Q: What does r2SCAN-L give for ScZrGe4 (space group F-43m)?
A: The V/N is 18.8 Å^3/atom.